First-principles data

Si(100)-2×1 with the dangling bond of every dimer atom saturated by one F, etch step (*Ge)2(*SiF)SiF + HF(g) → (*Ge)(*SiF)SiF2 + *GeH (HF breaking the Si-Ge back bond; Ge in place of two of the site's Si neighbours), 1.18 nm² cell by transition-state theory on r2SCAN+rVV10 (remark: this method missed its lab check on barriers) -> log10 of the rate of crossing the barrier in s⁻¹ (from the gas at 1 Torr, per free site, 25 °C) -13.8, log10 of the rate of crossing the barrier in s⁻¹ (from the gas at 1 Torr, per free site, 250 °C) -6.7, log10 of the rate of crossing the barrier in s⁻¹ (from the gas at 1 Torr, per free site, 600 °C) -2.8, log10 of the rate constant of crossing the barrier in s⁻¹ (from the adsorbed state, 25 °C) -10.8, log10 of the rate constant of crossing the barrier in s⁻¹ (from the adsorbed state, 250 °C) -1.1, log10 of the rate constant of crossing the barrier in s⁻¹ (from the adsorbed state, 600 °C) 4.1
α-cristobalite SiO2(101) with 4.9 single silanols per nm², reaction O-Hf(C5H5)(NMe2)2* + HCOOH → O-Hf(C5H5)(NMe2)(O2CH)* + HNMe2 (co-reactant's ligand exchange; following O-H* + HfCp(NMe2)3 → O-Hf(C5H5)(NMe2)2* + HNMe2; the grafted Hf is bonded to one O of the surface), 1.63 nm² cell by transition-state theory on HSE06-D3(BJ)//r2SCAN+rVV10 (remark: r2SCAN+rVV10 missed its lab check on barriers) -> log10 of the rate of crossing the barrier in s⁻¹ (from the gas at 1 Torr, per free site, 100 °C) 4.8, log10 of the rate of crossing the barrier in s⁻¹ (from the gas at 1 Torr, per free site, 200 °C) 4.0, log10 of the rate of crossing the barrier in s⁻¹ (from the gas at 1 Torr, per free site, 300 °C) 3.5, log10 of the rate of crossing the barrier in s⁻¹ (from the gas at 1 Torr, per free site, 400 °C) 3.1, log10 of the rate constant of crossing the barrier in s⁻¹ (from the adsorbed state, 100 °C) 11.2, log10 of the rate constant of crossing the barrier in s⁻¹ (from the adsorbed state, 200 °C) 11.3